r2SCAN meta-GGA gives Zr4MoIn3 (P4/mmm) a minimum zirconium–molybdenum bond distance d_min of 2.84 Å and a minimum zirconium–indium bond distance d_min of 3.09 Å. r2SCAN meta-GGA predicts that La2MoSiO8 (P21/c) has a minimum silicon–oxygen bond distance d_min of 1.64 Å, a minimum molybdenum–oxygen bond distance d_min of 1.77 Å and a minimum lanthanum–oxygen bond distance d_min of 2.37 Å. r2SCAN+rVV10 predicts that SrLa2PuAs4 (P2/m) has a minimum plutonium–arsenic bond distance d_min of 2.94 Å, a minimum lanthanum–arsenic bond distance d_min of 3.02 Å and a minimum strontium–arsenic bond distance d_min of 3.08 Å. r2SCAN meta-GGA gives TaV5C4 (C2/m) a minimum vanadium–carbon bond distance d_min of 2.00 Å and a minimum tantalum–carbon bond distance d_min of 2.15 Å. r2SCAN meta-GGA predicts that ThRh2 (P63/mmc) has a minimum thorium–rhodium bond distance d_min of 2.72 Å and a minimum Rh–Rh interatomic distance of 2.96 Å. r2SCAN+rVV10 predicts that Sr2OSe (P21/c) has a minimum strontium–oxygen bond distance d_min of 2.42 Å and a minimum strontium–selenium bond distance d_min of 3.11 Å. r2SCAN meta-GGA gives SrCrCoP2 (I-4m2) a minimum cobalt–phosphorus bond distance d_min of 2.28 Å, a minimum chromium–phosphorus bond distance d_min of 2.28 Å and a minimum strontium–phosphorus bond distance d_min of 3.25 Å. r2SCAN meta-GGA gives Sr4Au9In13 (P-6m2) a minimum gold–indium bond distance d_min of 2.68 Å and a minimum strontium–gold bond distance d_min of 3.41 Å.